Rh2O3(II)-type indium oxide
functional: optB88-vdW
remark: doubtful: it includes the strain energy of another functional's geometry
energy relative to the Pbca phase: 4.45 meV/atom